Simulation summary

At the B2GP-PLYP-D3(BJ)//ωB97X-D3(BJ) level, the SiF2⁺ + NH2 + 2e⁻ channel in electron ionization of gas-phase SiF2(NH2) (remark: not checked against measurements) shows an E_th (thermochemical, 0 K) of 13.21 eV.
According to ωB97M-V//ωB97X-D3(BJ), the gas-phase ion-pair formation e⁻ + AlH3(NHMe2) → AlH3⁻ + HNMe2⁺ + e⁻ (remark: not checked against measurements) has an E_th (thermochemical, 0 K) of 9.28 eV.
At the r2SCAN-D4//ωB97X-D3(BJ) level, the gas-phase ion-pair formation e⁻ + C4F10 → C2F5⁺ + C2F5⁻ + e⁻ (parent molecule: decafluorobutane) (remark: not checked against measurements) shows an E_th (thermochemical, 0 K) of 11.05 eV.
According to CCSD(T)//ωB97X-D3(BJ), the dissociative attachment process e + AlFBr2 → Br + AlFBr⁻ in the gas phase (remark: not checked against measurements) has an E_th (thermochemical, 0 K) of 1.93 eV.